Simulation summary

hybrid DFT (HSE06) run on Ni2In3(11-20) surface [P-3m1], 4.4 Å slab finished: calculated band gap = 0.00 eV
hybrid DFT (HSE06) run on Sc3RhCo2 [P4/mmm], (101) surface, 11.8 Å film (remark: doubtful) finished: density of states within about 0.2 eV of the Fermi level = 0.303 states/eV per atom
DFT (PBEsol) run on GaAl3N3As [P3m1], neutral arsenic vacancy (VAs), periodic cell with 32 atoms finished: density of states within about 0.4 eV of the Fermi level = 0.133 states/eV per atom
mBEEF run on ScMnGe(001) surface [I4/mmm], 13.4 Å slab finished: work function = 3.30 eV
hybrid DFT (HSE06) run on VIr2Zn(110) surface [P4/mmm], 7.9 Å slab finished: density of states within about 0.2 eV of the Fermi level = 0.549 states/eV per atom
hybrid DFT (HSE06) run on Ta2NbV2N5 [P3m1], tungsten incorporated on the vanadium sublattice (W_V) (site 1 of 2), 1/8 substitution (remark: doubtful: it includes the strain energy of another functional's geometry) finished: substitution energy = 1.58 eV
MACE-MPA-0 (machine-learned potential) run on MoZnInF6 [P312] finished: bulk modulus = 32 GPa
r2SCAN+rVV10 run on Pb3SnS4 [P21/m] finished: calculated band gap = 0.43 eV